Relaxed structures from a DFT study of an O vacancy near the interface of SiO2 on the polar faces of 4H-SiC (model 3)

They can include metastable forms and reference structures, such as a clean host or a free molecule. Learned potentials proposed many of the starting structures, and made any amorphous part.

A periodic cell (C91H8O61Si119, charge -1, net moment 1 μB), relaxed in HSE06:
279
Lattice="11.0972 0 0 -0.4268 11.089 0 -0.2774 0.1456 26.3739" pbc="T T T"
C 4.115 4.501 0.618
C 3.268 7.489 0.592
C 8.029 0.793 0.678
C 5.023 1.529 0.706
C 10.124 3.016 0.735
C 7.127 3.768 0.684
C 5.506 9.65 0.687
C 0.033 0.057 0.755
C 1.951 2.185 0.752
C 1.148 5.223 0.751
C 9.29 5.971 0.795
C 6.306 6.713 0.768
C 0.328 8.175 0.797
C 8.508 8.983 0.817
C 2.407 10.415 0.837
Si 3.707 2.754 1.245
Si 9.767 1.268 1.285
Si 6.731 2.03 1.316
Si 0.721 3.5 1.345
Si 8.842 4.245 1.327
Si 5.842 4.985 1.314
Si 2.858 5.745 1.274
Si 5.006 7.944 1.308
Si 4.181 10.887 1.289
Si -0.111 6.458 1.374
Si 8.023 7.208 1.353
Si 2.023 8.662 1.379
Si 10.224 9.448 1.414
Si 7.173 10.186 1.373
Si 1.621 0.547 1.628
C 9.723 1.276 3.202
C 6.72 2.021 3.2
C 3.714 2.761 3.167
C 0.74 3.498 3.232
C 8.847 4.236 3.216
C 5.851 4.98 3.197
C 2.877 5.731 3.18
C 8.009 7.216 3.233
C 5.002 7.941 3.199
C 7.16 10.163 3.24
C 4.161 10.888 3.198
C -0.105 6.459 3.253
C 2.033 8.666 3.261
C 10.17 9.426 3.285
C 1.607 0.543 3.414
Si 6.293 0.297 3.849
Si 8.432 2.508 3.84
Si 5.428 3.254 3.823
Si 2.451 4.001 3.832
Si 7.569 5.474 3.84
Si 4.576 6.215 3.835
Si 6.716 8.432 3.85
Si 3.337 1.048 3.89
Si 0.304 1.793 3.911
Si 10.557 4.735 3.864
Si 1.603 6.944 3.874
Si 9.719 7.696 3.882
Si 3.735 9.169 3.864
Si 0.761 9.885 3.949
Si 8.873 10.652 3.876
C 6.291 0.291 5.735
C 8.428 2.508 5.732
C 5.433 3.251 5.716
C 2.454 3.996 5.729
C 7.569 5.471 5.728
C 4.578 6.213 5.724
C 6.713 8.425 5.736
C 3.321 1.042 5.769
C 0.312 1.784 5.784
C 10.564 4.736 5.751
C 1.603 6.948 5.76
C 9.712 7.692 5.766
C 3.731 9.171 5.752
C 0.753 9.898 5.815
C 8.861 10.645 5.761
Si 5.857 4.979 6.348
Si 1.602 0.549 6.408
Si 9.704 1.281 6.385
Si 6.715 2.018 6.351
Si 3.732 2.769 6.371
Si 0.749 3.51 6.388
Si 8.856 4.239 6.357
Si 2.879 5.717 6.375
Si -0.103 6.461 6.389
Si 7.999 7.195 6.364
Si 5.006 7.933 6.369
Si 2.033 8.666 6.411
Si 10.135 9.412 6.414
Si 7.147 10.146 6.369
Si 4.163 10.89 6.384
C 6.711 2.011 8.227
C 3.723 2.765 8.245
C 8.863 4.241 8.232
C 5.852 4.978 8.226
C 8.003 7.194 8.237
C 5.001 7.928 8.248
C 7.144 10.137 8.247
C 1.595 0.549 8.292
C 9.707 1.274 8.253
C 0.752 3.506 8.269
C 2.873 5.716 8.255
C -0.099 6.469 8.27
C 2.026 8.67 8.29
C 10.134 9.414 8.295
C 4.152 10.886 8.258
Si 7.146 3.746 8.831
Si 10.979 0.053 8.934
Si 8.001 0.775 8.863
Si 4.992 1.529 8.873
Si 2.03 2.275 8.925
Si 10.138 2.996 8.876
Si 4.141 4.481 8.885
Si 1.17 5.232 8.912
Si 9.29 5.974 8.876
Si 6.297 6.705 8.86
Si 3.298 7.431 8.916
Si 0.32 8.19 8.944
Si 8.427 8.907 8.91
Si 5.433 9.652 8.882
Si 2.446 10.397 8.92
C 7.995 0.762 10.731
C 4.981 1.527 10.749
C 10.138 2.985 10.749
C 7.151 3.746 10.688
C 6.304 6.705 10.729
C 10.968 0.06 10.831
C 2.031 2.279 10.823
C 4.132 4.478 10.768
C 1.164 5.233 10.803
C 9.308 5.976 10.753
C 3.288 7.424 10.807
C 0.324 8.204 10.848
C 8.43 8.893 10.799
C 5.426 9.644 10.759
C 2.441 10.402 10.803
Si 6.71 2.012 11.276
Si 8.871 4.24 11.302
Si 5.86 4.977 11.292
Si 9.663 1.286 11.438
Si 0.728 3.506 11.415
Si 8.009 7.153 11.421
Si 5.007 7.91 11.377
Si 7.141 10.126 11.375
Si 4.153 10.884 11.394
Si 1.589 0.542 11.462
Si 3.745 2.768 11.471
Si 2.862 5.7 11.46
Si -0.095 6.477 11.455
Si 2.037 8.696 11.493
Si 10.126 9.43 11.5
C 6.705 1.991 13.081
C 8.898 4.252 13.12
C 5.843 4.98 13.102
C 5.018 7.874 13.246
C 7.119 10.104 13.244
C 1.588 0.579 13.326
C 0.695 3.517 13.292
C 8.013 7.095 13.34
C 4.173 10.882 13.272
C 9.609 1.303 13.372
C 3.78 2.776 13.439
C 2.856 5.678 13.403
C -0.069 6.493 13.369
C 2.088 8.711 13.386
C 10.097 9.447 13.391
Si 6.306 0.325 13.761
Si 8.272 2.652 13.847
Si 4.619 6.134 13.841
Si 6.729 8.342 13.819
Si 3.326 1.013 13.94
Si 0.253 1.784 13.873
Si 5.632 3.294 13.87
Si 10.504 4.768 13.879
Si 7.523 5.26 13.855
Si 3.835 9.154 13.946
Si 2.382 3.928 14.019
Si 1.653 7.011 14.008
Si 9.701 7.7 13.976
Si 8.767 10.642 13.97
Si 0.76 9.953 14.155
C 7.147 3.73 15.081
O 6.456 0.546 15.374
O 6.701 8.228 15.443
O 3.406 0.865 15.55
O 0.168 1.878 15.491
O 10.178 4.865 15.508
O 4.831 5.917 15.454
H 9.692 7.692 15.459
O 1.82 7.201 15.643
O 4.229 9.12 15.574
O 8.455 10.65 15.61
O 2.051 3.729 15.65
H 7.151 3.726 16.165
Si 7.112 11.072 16.428
Si 1.082 2.708 16.54
Si 5.546 8.723 16.464
Si 2.356 0.192 16.658
Si 4.697 6.026 17.049
Si 10.519 4.932 17.083
Si 1.881 6.79 17.199
O 6.306 9.919 17.253
O 1.861 1.631 17.414
O 7.91 1.158 17.458
O 0.029 3.498 17.495
O 3.168 5.875 17.491
O 0.567 5.962 17.466
O 5.219 7.505 17.479
O 5.491 4.834 17.778
O 2.909 10.721 17.879
O 9.346 5.529 18.044
O 1.875 7.891 18.387
Si 7.613 1.643 18.942
O 7.052 3.156 18.977
Si 5.755 4.099 19.186
Si 9.677 6.324 19.443
O 10.571 7.692 19.431
Si 2.654 10.598 19.448
O 6.547 0.68 19.706
O 4.51 3.195 19.684
Si 0.977 8.273 19.689
O 9.013 1.577 19.759
O 1.217 9.878 19.805
O 8.235 6.754 20.019
O 3.862 9.637 19.981
O 3.095 0.958 20.194
O 6.064 5.24 20.286
O 10.448 5.235 20.382
O 5.918 7.891 20.522
Si 3.898 2.207 20.821
Si 6.822 6.578 20.764
O 1.437 7.681 21.146
Si 4.822 8.952 21.068
Si 6.319 0.615 21.317
Si 9.094 1.678 21.359
O 5.095 1.579 21.719
O 2.987 3.085 21.818
O 9.477 3.175 21.77
Si 10.384 4.5 21.812
O 5.632 10.175 21.782
O 10.151 0.649 22.008
O 7.655 1.244 21.981
O 2.808 5.726 22.107
O 3.882 8.129 22.086
O 7.137 6.372 22.345
Si 2.511 7.309 22.294
O 0.723 4.154 22.435
Si 2.317 4.285 22.644
O 9.647 5.504 22.821
O 8.759 9.639 23.275
Si 8.257 5.987 23.428
Si 9.507 11.066 23.451
O 2.042 7.619 23.856
O -0.126 11.039 24.129
O 2.69 4.229 24.235
O 8.673 7.277 24.288
Si 8.073 8.739 24.43
O 9.028 0.829 24.473
O 7.729 4.936 24.507
O 6.468 8.633 24.54
O 5.26 4.115 24.63
O 7.153 2.441 24.676
O 3.974 9.118 24.705
O 5.962 11.113 24.687
O 4.091 6.413 24.78
Si 3.913 4.833 25.13
Si 3.179 7.739 25.057
Si 7.596 1.001 25.201
Si 6.745 3.882 25.208
Si 5.396 9.682 25.209
Si 0.819 0.401 25.578
O 1.361 1.97 25.726
O 8.557 9.412 25.808
O 1.741 10.559 25.804
H 4.752 1.657 25.982
H 9.881 3.183 26.012
H 0.818 5.36 26.027
H 6.047 6.858 26.048
H 9.045 6.134 26.08
H 0.05 8.332 26.074

A periodic cell (C91H8O61Si119, charge -2), relaxed in HSE06:
279
Lattice="11.0972 0 0 -0.4268 11.089 0 -0.2774 0.1456 26.3739" pbc="T T T"
C 4.101 4.494 0.603
C 3.261 7.485 0.586
C 8.018 0.791 0.682
C 5.013 1.529 0.711
C 10.116 3.016 0.741
C 7.116 3.768 0.688
C 5.494 9.644 0.685
C 0.024 0.057 0.757
C 1.942 2.188 0.75
C 1.141 5.225 0.752
C 9.283 5.972 0.801
C 6.299 6.714 0.766
C 0.319 8.178 0.802
C 8.499 8.983 0.826
C 2.398 10.416 0.837
Si 3.695 2.755 1.244
Si 9.759 1.269 1.294
Si 6.722 2.027 1.33
Si 8.836 4.246 1.338
Si 5.827 4.99 1.315
Si 2.854 5.743 1.278
Si 4.997 7.94 1.315
Si 4.176 10.887 1.299
Si 0.715 3.502 1.355
Si -0.116 6.459 1.384
Si 8.014 7.207 1.359
Si 2.021 8.661 1.383
Si 10.216 9.451 1.423
Si 7.161 10.187 1.384
Si 1.612 0.552 1.632
C 9.724 1.281 3.211
C 6.723 2.026 3.208
C 3.716 2.767 3.166
C 0.743 3.503 3.241
C 8.85 4.242 3.223
C 5.851 4.984 3.199
C 2.879 5.736 3.184
C 8.01 7.22 3.239
C 5.006 7.946 3.208
C 4.164 10.892 3.203
C -0.103 6.465 3.26
C 2.038 8.669 3.263
C 10.173 9.432 3.292
C 7.163 10.166 3.251
C 1.61 0.55 3.418
Si 8.436 2.517 3.845
Si 5.436 3.259 3.829
Si 2.458 4.008 3.833
Si 7.573 5.476 3.846
Si 4.582 6.22 3.835
Si 6.297 0.304 3.852
Si 3.349 1.053 3.893
Si 0.309 1.8 3.914
Si 10.562 4.741 3.867
Si 1.609 6.949 3.876
Si 9.724 7.701 3.889
Si 6.721 8.438 3.858
Si 3.742 9.176 3.867
Si 8.877 10.658 3.88
Si 0.771 9.89 3.952
C 6.318 0.302 5.745
C 8.454 2.52 5.741
C 5.459 3.265 5.724
C 2.48 4.008 5.736
C 7.594 5.485 5.739
C 4.604 6.224 5.732
C 6.739 8.435 5.749
C 3.347 1.054 5.774
C 0.338 1.796 5.793
C 10.588 4.748 5.76
C 1.628 6.959 5.768
C 9.735 7.703 5.776
C 3.756 9.18 5.76
C 0.778 9.908 5.82
C 8.886 10.655 5.77
Si 1.63 0.559 6.409
Si 9.729 1.293 6.39
Si 6.738 2.032 6.355
Si 3.759 2.782 6.375
Si 0.774 3.524 6.39
Si 8.877 4.252 6.363
Si 5.882 4.99 6.355
Si 2.904 5.728 6.382
Si -0.08 6.474 6.396
Si 8.024 7.207 6.376
Si 5.029 7.944 6.377
Si 2.057 8.678 6.417
Si 10.161 9.422 6.416
Si 7.171 10.156 6.376
Si 4.186 10.902 6.389
C 6.731 2.029 8.236
C 8.883 4.257 8.242
C 5.873 4.995 8.241
C 1.618 0.56 8.3
C 9.727 1.288 8.263
C 3.744 2.782 8.258
C 0.774 3.524 8.276
C 2.894 5.732 8.273
C -0.079 6.485 8.286
C 8.024 7.213 8.259
C 5.019 7.941 8.265
C 2.048 8.681 8.306
C 10.16 9.428 8.304
C 7.169 10.148 8.26
C 4.174 10.9 8.271
Si 7.166 3.763 8.839
Si 11.001 0.066 8.936
Si 8.017 0.791 8.864
Si 5.014 1.545 8.878
Si 2.047 2.289 8.924
Si 10.158 3.013 8.877
Si 4.164 4.499 8.9
Si 1.192 5.25 8.919
Si 9.31 5.989 8.887
Si 6.317 6.72 8.877
Si 3.316 7.447 8.935
Si 8.458 8.928 8.927
Si 5.456 9.665 8.888
Si 2.469 10.409 8.922
Si 0.342 8.206 8.955
C 8.006 0.78 10.73
C 7.168 3.767 10.7
C -0.105 0.074 10.839
C 5.001 1.546 10.761
C 2.048 2.298 10.822
C 10.154 3.006 10.752
C 4.152 4.5 10.795
C 1.184 5.254 10.816
C 9.326 5.997 10.77
C 6.323 6.723 10.752
C 3.303 7.445 10.845
C 8.469 8.919 10.831
C 5.451 9.657 10.769
C 2.462 10.416 10.818
C 0.345 8.225 10.877
Si 6.731 2.035 11.288
Si 8.887 4.259 11.316
Si 5.885 4.995 11.323
Si 1.612 0.572 11.439
Si 9.673 1.301 11.418
Si 0.746 3.526 11.408
Si 8.029 7.178 11.436
Si 5.035 7.927 11.395
Si 7.166 10.15 11.384
Si 4.184 10.903 11.392
Si 3.764 2.788 11.475
Si 2.881 5.712 11.49
Si -0.078 6.491 11.469
Si 2.058 8.711 11.51
Si 10.161 9.457 11.525
C 6.734 2.019 13.091
C 8.925 4.272 13.133
C 5.882 5 13.132
C 1.625 0.614 13.321
C 9.621 1.314 13.326
C 0.726 3.537 13.287
C 5.048 7.899 13.266
C 7.159 10.126 13.257
C 4.209 10.897 13.271
C 3.81 2.796 13.442
C -0.047 6.51 13.388
C 8.047 7.129 13.351
C 2.875 5.689 13.458
C 2.109 8.741 13.459
C 10.18 9.483 13.504
Si 6.343 0.353 13.754
Si 0.243 1.813 13.802
Si 4.653 6.154 13.85
Si 6.765 8.368 13.821
Si 3.379 1.041 13.899
Si 8.298 2.676 13.868
Si 5.671 3.316 13.919
Si 10.533 4.776 13.875
Si 7.563 5.28 13.913
Si 2.402 3.913 14.036
Si 1.659 7.012 14.047
Si 9.727 7.701 14.015
Si 3.885 9.179 13.961
Si 8.796 10.684 13.979
Si 0.849 10.039 14.14
C 7.197 3.736 15.114
O 6.456 0.552 15.378
O 0.059 1.865 15.414
O 3.412 0.818 15.524
O 10.282 4.836 15.52
O 4.873 5.977 15.469
H 9.705 7.654 15.5
O 6.744 8.278 15.453
O 4.259 9.148 15.598
O 8.484 10.704 15.624
O 2.056 3.592 15.673
O 1.738 7.206 15.704
H 7.198 3.731 16.197
Si 1.869 11.147 16.435
Si 7.13 11.116 16.427
Si 1.004 2.599 16.485
Si 5.591 8.758 16.473
Si 10.556 4.848 17.1
Si 4.747 6.074 17.055
Si 1.873 6.738 17.243
O 1.636 1.338 17.259
O 6.338 9.961 17.27
O 7.921 1.211 17.451
O 0.013 3.381 17.504
O 3.219 5.909 17.495
O 5.266 7.549 17.5
O 0.646 5.8 17.558
O 2.599 10.434 17.713
O 5.535 4.881 17.789
O 9.357 5.467 18.012
O 1.81 7.822 18.445
Si 7.602 1.664 18.939
O 7.037 3.175 19.009
Si 5.724 4.101 19.182
Si 2.539 10.51 19.326
Si 9.61 6.252 19.427
O 10.487 7.634 19.425
O 4.459 3.171 19.579
O 6.52 0.681 19.65
Si 0.887 8.205 19.727
O 8.984 1.588 19.78
O 3.811 9.619 19.842
O 1.136 9.815 19.827
O 3.052 0.931 19.951
O 8.145 6.668 19.951
O 5.97 5.201 20.339
O 10.372 5.171 20.377
O 5.85 7.854 20.486
Si 3.814 2.167 20.686
Si 6.758 6.547 20.759
Si 4.74 8.932 20.976
O 1.313 7.621 21.187
Si 6.248 0.595 21.253
Si 9.025 1.666 21.387
O 4.98 1.522 21.61
O 2.896 3.047 21.681
O 5.55 10.152 21.688
O 9.408 3.157 21.825
Si 10.335 4.471 21.829
O 10.085 0.631 22.01
O 7.561 1.233 21.953
O 3.772 8.141 21.986
O 2.769 5.699 22.069
O 7.126 6.389 22.329
Si 2.447 7.276 22.293
O 0.688 4.125 22.418
Si 2.292 4.242 22.591
O 9.625 5.512 22.815
O 8.754 9.619 23.279
Si 8.231 5.987 23.43
Si 9.485 11.052 23.467
O 2.022 7.598 23.853
O -0.143 11.054 24.127
O 2.712 4.167 24.164
O 8.649 7.27 24.291
Si 8.054 8.734 24.442
O 8.99 0.816 24.462
O 7.701 4.924 24.487
O 6.449 8.633 24.527
O 5.251 4.098 24.616
O 7.142 2.435 24.674
O 4.053 6.383 24.748
O 3.966 9.093 24.68
O 5.934 11.108 24.681
Si 3.895 4.802 25.113
Si 3.167 7.721 25.062
Si 7.567 0.993 25.214
Si 6.73 3.872 25.218
Si 5.375 9.673 25.215
Si 0.807 0.405 25.587
O 1.339 1.977 25.721
O 8.535 9.414 25.811
O 1.731 10.566 25.8
H 4.743 1.657 25.987
H 9.874 3.184 26.018
H 0.803 5.363 26.029
H 6.043 6.861 26.047
H 9.04 6.134 26.087
H 0.039 8.337 26.08
